Within HSE, the complex formed by an O interstitial and an O interstitial in orthorhombic HfO₂ (Pca2₁) (charge +1, spin 1/2, about C1 symmetry, nucleus: O with 3 Hf at 2.04 to 2.18 Å, 2.44 Å from the atom with the most spin) (remark: this charge is never the stable one; the electron may be partly the host's own) is found to have an oxygen-17 hyperfine interaction tensor eigenvalue closest to zero of 2.54 MHz, a ¹⁷O A-tensor eigenvalue of intermediate magnitude of 2.88 MHz, a ¹⁷O HFC principal value Aii (greatest in magnitude) of -24.1 MHz and a core-polarization contribution to the ¹⁷O isotropic hyperfine coupling constant of 7.30 MHz.

Within PBEsol ΔSCF on r2SCAN+rVV10 geometries, an O atom (in ClMoO2; bonded to Mo, and to 3 W of the surface) of reacted MoO2Cl2 (split into ClMoO2 (on W) and Cl (on W)) on W(110), with half a layer of O in threefold hollows (2×1) (coverage 0.88 per nm²) (remark: not checked against measurements; other products may be lower) is found to have an O 1s BE shift (after adding the work function of the surface without adsorbates, reference: O attached to Mo in MoO₂Cl₂ vapor) of -2.30 eV.

A Sb atom (in C4H10O2Sb; bonded to 2 O, and to O of the surface) of the adsorbed product of the step O-H* + Sb(OEt)3 → O-Sb(OEt)2* + EtOH on hydroxylated α-Al2O3(0001), with 15.3 bridging OH per nm² (coverage 0.73 per nm²) was studied in r2SCAN ΔSCF on r2SCAN+rVV10 geometries (remark: not checked against measurements; the product may have lower forms), where its initial-state part of the Sb 3d5/2 shift (relative to Sb bonded to 3 O in gaseous Sb(OEt)3) equals -0.70 eV.

Within r2SCAN with half a core hole, an O atom (neighbours Ga at 1.86 Å (which has 3 O), Zn at 1.99 Å (4 O), In at 2.09 Å (5 O); 2.78 Å from the defect) at an O vacancy (charge 0; the missing O was bonded to 2 Ga and 1 Zn; nearest metals Ga at 1.3 Å, Ga at 1.5 Å, Zn at 3.1 Å, Ga at 3.9 Å and In at 3.9 Å) in a-InGaZnO₄ at a low density of 5.24 g/cm³ (1 eV broadening, energy scale calibrated to ZnO's measured peak) (remark: not checked against measurements; a learned potential made the glass) is found to have a cross section at the 1st of 4 maxima in the O K-edge NEXAFS spectrum of 1.01 Mb, a cross section at the 2nd of 4 maxima in the O K-edge NEXAFS of 0.80 Mb, a σ_abs at the 3rd of 4 O K-edge peaks of 0.81 Mb and an O K-edge XAS intensity at the top of peak 4 of 4 (as a cross section) of 0.54 Mb.

Gd incorporated on the Si sublattice in alpha-N₄Si₃ (P31c) (on the 6c site with 4 N neighbours at a mean 1.74 Å) was studied in r2SCAN with HSE06 band edges (remark: an unsure finite-size correction; the carriers may be the host's own; a charge may not be stable; the host's gap may be too narrow; this method missed its lab check; 4f levels left out), where its (-/3-) level relative to the valence band maximum equals 5.79 eV and its (-/3-) level's depth below the conduction band minimum equals 0.34 eV.

Within LAK on r2SCAN geometries, a Zn atom (bonded to 4 O; 4.00 Å from the defect) at interstitial H (charge +1; as a hydroxyl; nearest metals Zn at 2.5 Å, Zn at 2.5 Å, Zn at 2.6 Å, Ga at 3.1 Å and In at 3.6 Å) in amorphous 1:3:6 indium-gallium-zinc oxide (remark: such values missed their lab check; a learned potential made the glass; includes a lasting rearrangement of the glass; the sign means little, as η is near 1) is found to have a zinc-67 quadrupolar coupling C_Q of 8.3 MHz.

The ligand transfer F* + AlCl(CH3)2 → CH3* + AlFCl(CH3), which hands CH3 to a top Al atom (originally bonded to 6 F; already with 1 CH3 in place of as many F) on six-coordinate site of α-AlF₃(011̄2) (1.92 nm² cell) was studied in r2SCAN+rVV10, where its ΔZPE of activation from the adsorbed state equals -0.03 eV, its zero-point energy correction to the transition-state energy, relative to the separated reactants equals 0.01 eV and its ΔZPE_ads (before reaction) equals 0.04 eV.

substitutional nitrogen (N_O) near the interface in an amorphous Al₂O₃-on-InGaZnO₄ stack, both layers amorphous (0.4 Å into the amorphous Al2O3 from interface 2, at a site bonded to 2 Al + 2 In) was studied in HSE (remark: one site in one model; includes a wider rearrangement of the stack; an unsure charge correction; this method missed its lab check; includes rebonding), where its charge transition level above the a-InGaZnO₄ VBM for +5 → +4, at the fixed geometry of the initial charge state equals 2.79 eV, its E_rel (q: +5 → +4, after the vertical transition) equals 1.58 eV and its configuration-coordinate difference ΔQ between the +5 and +4 charge states equals 4.8 amu^½ Å.

Within r2SCAN+rVV10, the band of the symmetric C-H stretch of CH3 bonded to Si (3 modes per cell) at the reacting site before the step O-SiMe3* + ZrCp(NMe2)3 → O-Zr(C5H5)(NMe2)2* + SiMe3(NMe2) (earlier: SiMe3(NMe2) binds at O-H and loses NMe2 as HNMe2) on SiO₂(101) (α-cristobalite, 4.9 single silanols/nm²) (1.6 nm² cell) is found to have a mean bond distance of the stretching bonds of 1.095 Å and a Cartesian harmonic force constant k coupling the two atoms along their bond of 30.0 eV/Å².

Te at the coincidence interface of Cu(111) with β-Si3N4(0001) (one solute atom per 0.50 nm², matched at 9:1 surface cells, rotated by 0°, Si3N4 strained by -0.3% and -0.3%) was studied in RPBE (remark: the same calculation in r2SCAN missed its lab check; an idealized interface, with no sites tried inside the Si3N4; the conductor would break within itself first; the fracture surfaces are metastable; holds only for this coverage, as the guest rebuilds the face; includes a transfer of charge that parted faces wouldn't have), where its ΔW_sep per solute atom (Rice-Wang), solute on the Si₃N₄ fracture surface, negative for embrittlement equals -0.58 eV.

the surface step Si₂H₆* + Cl* → SiH₃SiH₂* + HCl* on the Ni/Si-terminated (010) surface of NiSi, indexed with axes b < a < c was studied in harmonic transition-state theory on rev-vdW-DF2 (remark: this method missed its lab check on barriers; the barrier may be far too high, as the path may not begin at the reactant's lowest pose), where its 300 °C reverse rate constant per site at unit coverages, log10(k/s⁻¹) equals 9.6.

An O atom (bonded to 3 Ga; 2.92 Å from the defect) (the higher in coupling of 2 such) at an O vacancy holding two H (charge +2; as one H on metal and a hydroxyl; the missing O was bonded to 3 Ga; nearest metals Ga at 1.8 Å, Ga at 1.9 Å, Ga at 2.3 Å, Ga at 3.0 Å and Ga at 3.7 Å) in amorphous Ga2O3 was studied in r²SCAN (remark: such values missed their lab check; a learned potential made the glass), where its ¹⁷O quadrupole coupling constant (C_Q) equals 5.95 MHz and its electric field gradient asymmetry parameter equals 0.19.

interstitial H in amorphous In-Ge-O with an In/Ge atomic ratio of 5/1 (155-atom sample no. 1) was studied in HSE06 (relaxed in HSE06) (remark: a learned potential made the glass; the activation energy is too high, to judge by measurements on In-Ga-Zn oxides), where its percolation barrier for migration, referenced to the deepest site, charge +1 equals 0.92 eV.

Within GGA-PBEsol, HfO₂ (Pca2₁) doped with Ti at 6.25% of the cation sublattice (clamped to the polar phase's (001) plane at +1% biaxial strain, in its own lowest orientation, one quasi-random Hf30Ti2O64 cell) (remark: not checked against measurements) is found to have a smallest pseudocubic lattice constant of 4.976 Å, an intermediate-length cell edge in the pseudocubic setting of 5.049 Å and a largest pseudocubic lattice parameter of 5.271 Å.

Within rev-vdW-DF2, the reaction SiH2CH3* → CH3* + SiH2* on Si/Ti-terminated C54-TiSi2(131) (axes a < b < c) (remark: this method missed its lab check; the saddle has no imaginary mode on a rigid slab) is found to have an activation energy from the adsorbed reactant of 0.52 eV.

the reaction Ru(C6H6)(chd)* + O* → Ru(C6H6)* + cyclo[CH(O)CH2CH2CHCHCH]* on Ru(10-11) (chd: 1,3-cyclohexadiene) was studied in harmonic transition-state theory on RPBE//rev-vdW-DF2 (remark: an adsorbate's ring lies on the surface, and has nearly left its metal; the path may rise further; only an estimate, as no saddle converged), where its 300 °C reverse rate constant per site at unit coverages, log10(k/s⁻¹) equals -7.9.

Within DD-PBE0 on HSE06 geometries, the complex formed by N incorporated on the O sublattice and the Y vacancy in cubic O₃Y₂ (Ia3̄) (charge -1, spin 1/2, on the Y site with 6 O at a mean 2.28 Å, about C1 symmetry, nucleus: N with 1 O at 1.38 Å and 2 Y at 2.41 to 2.55 Å, part of the defect and with the most spin) (remark: this charge is never the stable one) is found to have an isotropic ¹⁴N hfcc of 30.3 MHz, a dipolar hyperfine coupling T of ¹⁴N (A∥ = A_iso + 2T) of 35.6 MHz, a ¹⁴N nuclear quadrupole coupling constant of -7.04 MHz and a ∫(ρ↑ − ρ↓) dV over the atom's Voronoi cell of 0.734 electrons.

the reaction Cu(hfac)(cod)* → Cu(cyclo[CCH2CH2CHCHCH2CH2CH])(hfac)* + H* on Al-terminated θ-CuAl2(001) precovered with 3.8 CH3 per nm² (1.83 nm² cell, cod: 1,5-cyclooctadiene, hfac: hexafluoroacetylacetonate) was studied in harmonic transition-state theory on optB88-vdW//rev-vdW-DF2 (remark: the same calculation in rev-vdW-DF2 missed its lab check on clean surfaces' barriers; the surface itself rearranges; the search may have missed a lower arrangement of the layer; the barrier may be too low, as DFT didn't follow the whole path; may be too fast, as any rise to the separated fragments isn't counted), where its decadic logarithm of the reactive sticking coefficient at 300 °C in the absence of blocking by the layer equals 0.0.

Within r2SCAN ΔSCF on r2SCAN+rVV10 geometries, a C atom (in CHO; bonded to H and O, and to O of the surface) of reacted HCOOH (split into OH (on Zn) and CHO (on O and Zn)) on hydroxylated wurtzite ZnO(0001), with 5.6 bridging OH per nm² (coverage 0.92 per nm²) (remark: not checked against measurements; the slab has an unscreened polarization field; other products may be lower) is found to have a C 1s CLS, initial-state component, relative to C bonded to H and 2 O in HCOOH(g) of -1.42 eV.

B on Cd's site in zinc-blende CdTe (F-43m) (in the growth that favours it most, with chemical potentials relative to the elements of 0 eV for B and -1.03 eV for Cd) was studied in r2SCAN+rVV10 with HSE06 band edges + a hydrogenic model with r2SCAN's band mass (remark: not checked against measurements), where its ΔEf(q = 0) with the Fermi energy at the VBM equals 2.67 eV.

Within r²SCAN, an O atom (bonded to 1 In, 2 Ga and 1 Zn; 2.59 Å from the defect) at interstitial H (charge +1; as a hydroxyl; nearest metals Zn at 2.3 Å, Zn at 2.4 Å, Ga at 2.4 Å, Ga at 2.5 Å and In at 3.0 Å) in amorphous 2:3:1 indium-gallium-zinc oxide (remark: not checked against measurements; a learned potential made the glass; without the cell's charged background, about 0.2 eV higher per unit of positive charge; with the core hole its sign may differ) is found to have an O 1s XPS binding energy shift (initial-state approximation) referenced to the mean of all O sites in the defect-free film of 0.39 eV and an initial-state O 1s core-level binding energy shift relative to the same atom in the defect-free structure of 0.06 eV.

Within LAK on r2SCAN geometries, ZnSe:Br (F-43m, N_Br = 3.4×10²⁰ cm⁻³, 1.56% of Se sites) (periodic array of neutral dopants, at the undoped r2SCAN lattice, no spin-orbit coupling) (remark: the same calculation in HSE06 missed its lab check) is found to have an EF − EV of 3.095 eV, an upward shift of the absorption onset energy of 0.847 eV, an electron optical mass of 0.316 mₑ and an unscreened plasma frequency of 1.22 eV.

the gas-phase ligand exchange TiHCpCl2 + SiH4 → TiH2CpCl + SiH3Cl was studied in ωB97X-D3(BJ), where its d(Ti–H) of the new bond in the first product equals 1.68 Å, its Mayer bond index for the Ti-H bond formed in the first product equals 0.94, its partial atomic charge (Hirshfeld) on Ti in product 1 equals 0.34 e, its Si-Cl distance (new bond, second product) equals 2.05 Å, its MBO(Si–Cl) for the new bond in the second product equals 1.13 and its q_Hirshfeld(Si) in product 2 equals 0.34 e.

Within r²SCAN, cleavage through a sheet of W on Mo sites in the (100) plane of Mo (Im-3m) (2.52 W per nm² or 1 per 4 primitive cells of the plane, neutral cell, cut between atomic planes 1.58 Å apart, with W on the relaxed surface after cleaving) (remark: r2SCAN probably overstates the clean faces' magnetism) is found to have a partial charge on tungsten from Bader analysis of -0.23 e, a shortest tungsten-molybdenum distance of 2.473 Å and a vertical position of W with respect to the outermost host atom (positive outward) of -0.03 Å.